Simulation summary

crystal, space group, system, theory, result
Hf3ZrV2N6, P-6m2, -, PBEsol, lowest Γ-point phonon frequency excluding acoustic modes (imaginary reported as negative) 61.03 cm^-1; phonon contribution to the basal-plane electrical resistivity at room temperature 80.01 μΩ-cm; phonon-limited electrical resistivity ρc at room temperature 70.21 μΩ-cm; electron-phonon mass enhancement parameter λ 0.669; conduction-electron mean free path at room temperature 2.140 nm
tetragonal LaFe2Ge2 (lanthanum iron germanide), I4/mmm, uniaxial strain ε = -0.8% along [100], HSE06, lowest Γ-point phonon frequency excluding acoustic modes (imaginary reported as negative) 103.7 cm^-1
rhombohedral intermetallic BaPt3, R-3m, "-4.5% [11-20] uniaxial strain, lateral dimensions fixed", r²SCAN, lowest Γ-point phonon frequency excluding acoustic modes (imaginary reported as negative) 36.88 cm^-1
In2SnPb, I-4m2, -1% uniaxial strain along [010], LDA, lowest Γ-point phonon frequency excluding acoustic modes (imaginary reported as negative) 53.77 cm^-1
trigonal ScGe2BiSe5, P3m1, -, rVV10, lowest Γ-point phonon frequency excluding acoustic modes (imaginary reported as negative) 27.50 cm^-1
HfRh4Zn2Ga, P4/mmm, -, HSE06, lowest Γ-point phonon frequency excluding acoustic modes (imaginary reported as negative) 117.1 cm^-1
greenockite (cadmium sulfide), -, "+1.5% shear, axes [0001] and [1-100]", vdW-DF-cx, lowest Γ-point phonon frequency excluding acoustic modes (imaginary reported as negative) 34.30 cm^-1
NiGe, Pmmn, on the lattice of NiSi, PBEsol, lowest Γ-point phonon frequency excluding acoustic modes (imaginary reported as negative) 146.2 cm^-1
LaSnN2I, P21/m, at 2 GPa, PBEsol, lowest Γ-point phonon frequency excluding acoustic modes (imaginary reported as negative) 52.71 cm^-1
Ba3AsBr3, Pm-3m, -, LDA, lowest Γ-point phonon frequency excluding acoustic modes (imaginary reported as negative) 19.99 cm^-1; birefringence Δn (ne − no) 0.000
TaW3, Immm, "+2% biaxial strain in the (001) plane, other dimensions held", r²SCAN, lowest Γ-point phonon frequency excluding acoustic modes (imaginary reported as negative) 147.4 cm^-1
orthorhombic SrMgZn2F8 (strontium magnesium zinc fluoride), Cmmm, "+2.4% equibiaxial strain in (001), other strain components zero", r²SCAN, lowest Γ-point phonon frequency excluding acoustic modes (imaginary reported as negative) 53.50 cm^-1; mean high-frequency relative permittivity 2.172; orientationally averaged refractive index in the long-wavelength limit 1.474
InTi2C, R3m, -, r²SCAN, lowest Γ-point phonon frequency excluding acoustic modes (imaginary reported as negative) 92.67 cm^-1
orthorhombic ordered In0.6Ga0.4P0.8As0.2, Imm2, -0.5% (001) biaxial strain, PBEsol, lowest Γ-point phonon frequency excluding acoustic modes (imaginary reported as negative) 48.55 cm^-1
hexagonal intermetallic Ti5Ta, P-62m, -, PBEsol, lowest Γ-point phonon frequency excluding acoustic modes (imaginary reported as negative) 57.55 cm^-1
Al3PSb2, I-4m2, -1% biaxial strain in the (110) plane, PBEsol, lowest Γ-point phonon frequency excluding acoustic modes (imaginary reported as negative) 55.92 cm^-1; isotropic average of the lattice thermal conductivity tensor at room temperature 21.82 W/mK; lattice thermal conductivity perpendicular to the c axis at room temperature 24.59 W/mK; directionally averaged lattice thermal conductivity at room temperature without isotope scattering 22.10 W/mK
RbY2InS4, P-6m2, -, PBEsol+SOC, lowest Γ-point phonon frequency excluding acoustic modes (imaginary reported as negative) 42.49 cm^-1
2H-ScCuO2, -, uniaxial strain ε = -2% along [1-100], r²SCAN+D3(BJ)-ATM, lowest Γ-point phonon frequency excluding acoustic modes (imaginary reported as negative) 50.95 cm^-1; mean high-frequency relative permittivity 5.553; orientationally averaged refractive index in the long-wavelength limit 2.357
cubic magnesium silicide, -, uniaxial strain ε = +2.4% along [001], PET-OMAD-S (machine-learned potential), lowest Γ-point phonon frequency excluding acoustic modes (imaginary reported as negative) 235.1 cm^-1
InN, P-6m2, -, PET-OMAD-S (machine-learned potential), lowest Γ-point phonon frequency excluding acoustic modes (imaginary reported as negative) 208.6 cm^-1
rhombohedral ZnSiS3, R-3, -, HSE06, lowest Γ-point phonon frequency excluding acoustic modes (imaginary reported as negative) 73.74 cm^-1
tetragonal KMg4SbBi2, P4/mmm, uniaxial strain ε = +1.6% along [001], HSE06, lowest Γ-point phonon frequency excluding acoustic modes (imaginary reported as negative) 41.56 cm^-1
tetragonal La4SnSe3 (lanthanum tin selenide), I4/mmm, -, MACE-MPA-0 (machine-learned potential), lowest Γ-point phonon frequency excluding acoustic modes (imaginary reported as negative) 62.34 cm^-1
TiNb2Cr, P4/mmm, on the lattice of TiV2Cr, r²SCAN, lowest Γ-point phonon frequency excluding acoustic modes (imaginary reported as negative) 135.5 cm^-1